DFT results

ordered GaTe0.25Se0.75 in P3m1, No. 156, uniaxial strain ∥ [11-20]: +2.25%
functional: rVV10
strain energy E_s: 2.766 meV atom⁻¹
σ_uniaxial (tensile > 0): 1.423 GPa

rhombohedral TiBaO3
functional: GW (G₀W₀@LDA)
computed minimum direct energy gap: 4.304 eV
experiment: TiBaO3 (tetragonal, P4mm): smallest direct gap = 3.13 eV (single crystal, 298 K, from k^2 extrapolation, optical absorption edge)

CaCNP in R3m, No. 160
functional: MACE-MPA-0 (machine-learned potential)
volume: 20 Å3/atom

LiLa4AuO8 in Cmmm, +3% uniaxial strain along [001]
functional: PBEsol
longest Au bond length in the first coordination shell: 2.017 Å
average strain perpendicular to the loading direction: -0.625 %

SiGe3N4O2 in P1, No. 1
functional: PBE
lattice parameter a: 5.104 Å
b lattice parameter: 5.475 Å
c lattice constant: 5.481 Å
volumetric mass density: 4.049 g/cm³
average nearest-neighbour interatomic distance: 1.746 Å
shortest bond length from Si to its first coordination sphere: 1.641 Å

Cd3SeTe2 in C222, No. 21, (100) in-plane biaxial strain of -1.5%
functional: r²SCAN
lattice parameter a: 4.604 Å
b lattice parameter: 7.498 Å
c lattice constant: 10.11 Å
volumetric mass density: 6.388 g/cm³
average nearest-neighbour interatomic distance: 2.769 Å
shortest bond length from Se to its first coordination sphere: 2.708 Å

TaNb3As2Bi2 in Cm, No. 8
functional: PBEsol
lattice parameter a: 12.40 Å
b lattice parameter: 3.588 Å
c lattice constant: 7.369 Å
volumetric mass density: 10.85 g/cm³
average nearest-neighbour interatomic distance: 2.655 Å
lattice angle β of the conventional cell: 106.4 deg

ordered Sn0.125Si0.375Ge0.5 in Cc, No. 9
functional: r²SCAN
formation energy from the elements: 0.1 eV/atom